Simulation summary

Crystal	System	Functional	Remark	Total electron-impact ionization cross section Q_ion(12 eV) [Å²]	Total electron-impact ionization cross section Q_ion(15 eV) [Å²]	Total electron-impact ionization cross section Q_ion(20 eV) [Å²]	Total electron-impact ionization cross section Q_ion(30 eV) [Å²]	Total electron-impact ionization cross section Q_ion(50 eV) [Å²]	Total electron-impact ionization cross section Q_ion(70 eV) [Å²]
gaseous SnO(OH)	name: hydroxooxotin	binary-encounter-Bethe (BEB) theory on Hartree-Fock orbitals with an ωB97M-V threshold	not checked against measurements	0.243	0.896	2.30	4.34	6.04	6.49
gaseous ZrCl3(OSiMe3)	name: trichloro(trimethylsiloxo)zirconium	binary-encounter-Bethe (BEB) theory on Hartree-Fock orbitals with an ωB97M-V threshold	not checked against measurements; Hartree-Fock's electronic state may differ from DFT's	0.288	2.18	8.20	16.5	23.4	24.9
gaseous MoO2Cl(NH2)	name: amidochlorodioxomolybdenum	binary-encounter-Bethe (BEB) theory on Hartree-Fock orbitals with an ωB97M-V threshold	not checked against measurements; Hartree-Fock's electronic state may differ from DFT's	0.0961	0.753	2.97	6.59	9.97	11.0
gaseous BF3(SMe2)	name: (dimethyl sulfide)trifluoroboron	binary-encounter-Bethe (BEB) theory on Hartree-Fock orbitals with an ωB97M-V threshold	not checked against measurements	0.192	0.689	2.48	6.49	10.6	12.0
gaseous GaF3(PMe3)	name: trifluoro(trimethylphosphine)gallium	binary-encounter-Bethe (BEB) theory on Hartree-Fock orbitals with an ωB97M-V threshold	not checked against measurements	0.132	0.507	3.09	8.24	13.5	15.2
gaseous Al(CH2tBu)Cl2	name: dichloro(neopentyl)aluminium	binary-encounter-Bethe (BEB) theory on Hartree-Fock orbitals with an ωB97M-V threshold	not checked against measurements	0.250	2.03	7.03	14.2	20.2	21.4
gaseous ReO2F2	name: difluorodioxorhenium	binary-encounter-Bethe (BEB) theory on Hartree-Fock orbitals with an ωB97M-V threshold	not checked against measurements; its ionization threshold is unsure; Hartree-Fock's electronic state may differ from DFT's	0.0590	0.193	0.960	3.38	6.01	7.13
gaseous SiF3I	name: trifluoroiodosilane	binary-encounter-Bethe (BEB) theory on Hartree-Fock orbitals with an ωB97M-V threshold	not checked against measurements	0.440	1.48	3.05	5.90	8.41	9.11
gaseous TeOBr2	name: dibromooxotellurium	binary-encounter-Bethe (BEB) theory on Hartree-Fock orbitals with an ωB97M-V threshold	not checked against measurements	0.282	1.94	5.10	9.08	12.2	12.7
gaseous MoF4Cl	name: chlorotetrafluoromolybdenum	binary-encounter-Bethe (BEB) theory on Hartree-Fock orbitals with an ωB97M-V threshold	not checked against measurements; Hartree-Fock's electronic state may differ from DFT's	0.0814	0.287	1.38	4.39	7.65	8.98
gaseous CdH2	name: cadmium dihydride	binary-encounter-Bethe (BEB) theory on Hartree-Fock orbitals with an ωB97M-V threshold	not checked against measurements	0.267	1.08	2.11	3.67	4.86	5.10
gaseous Sc(vinyl)Cl2	name: dichloro(vinyl)scandium	binary-encounter-Bethe (BEB) theory on Hartree-Fock orbitals with an ωB97M-V threshold	not checked against measurements; Hartree-Fock's electronic state may differ from DFT's	0.275	2.15	5.55	9.97	13.4	14.1
gaseous AsF2Br	name: bromodifluoroarsine	binary-encounter-Bethe (BEB) theory on Hartree-Fock orbitals with an ωB97M-V threshold	not checked against measurements	0.102	1.00	2.58	5.21	7.57	8.22
gaseous CoOBr2	name: dibromooxocobalt	binary-encounter-Bethe (BEB) theory on Hartree-Fock orbitals with an ωB97M-V threshold	not checked against measurements; its ionization threshold is unsure; Hartree-Fock's electronic state may differ from DFT's	0.105	1.58	4.20	7.55	10.3	10.8
gaseous CH2ClBr	name: bromochloromethane	binary-encounter-Bethe (BEB) theory on Hartree-Fock orbitals with an ωB97M-V threshold	not checked against measurements	0.374	1.68	3.98	7.04	9.39	9.74
gaseous CrOF2	name: difluorooxochromium	binary-encounter-Bethe (BEB) theory on Hartree-Fock orbitals with an ωB97M-V threshold	not checked against measurements; Hartree-Fock's electronic state may differ from DFT's	0.00413	0.0623	0.626	2.38	4.31	5.19
gaseous AuCl3	name: gold trichloride	binary-encounter-Bethe (BEB) theory on Hartree-Fock orbitals with an ωB97M-V threshold	not checked against measurements; Hartree-Fock's electronic state may differ from DFT's	0.211	1.57	4.63	9.07	12.8	13.7
gaseous SbCl2Br	name: bromodichloroantimony	binary-encounter-Bethe (BEB) theory on Hartree-Fock orbitals with an ωB97M-V threshold	not checked against measurements	0.321	2.11	5.75	10.2	13.5	13.8
gaseous CNMe	name: methyl isocyanide	binary-encounter-Bethe (BEB) theory on Hartree-Fock orbitals with an ωB97M-V threshold	not checked against measurements	0.0395	0.563	1.70	3.67	5.45	5.92
gaseous BCl	name: boron monochloride	binary-encounter-Bethe (BEB) theory on Hartree-Fock orbitals with an ωB97M-V threshold	not checked against measurements	0.279	0.798	2.01	3.63	4.83	5.01
gaseous PN	name: phosphorus mononitride	binary-encounter-Bethe (BEB) theory on Hartree-Fock orbitals with an ωB97M-V threshold	not checked against measurements	0.0250	0.711	1.87	3.44	4.63	4.84
gaseous CMe4	name: neopentane	binary-encounter-Bethe (BEB) theory on Hartree-Fock orbitals with an ωB97M-V threshold	not checked against measurements	0.267	1.41	4.54	9.25	13.2	14.0
gaseous ClNO	name: nitrosyl chloride	binary-encounter-Bethe (BEB) theory on Hartree-Fock orbitals with an ωB97M-V threshold	not checked against measurements	0.0573	0.731	1.84	3.64	5.34	5.82
gaseous InHBr2	name: dibromohydridoindium	binary-encounter-Bethe (BEB) theory on Hartree-Fock orbitals with an ωB97M-V threshold	not checked against measurements	0.580	2.69	5.85	9.35	11.9	12.2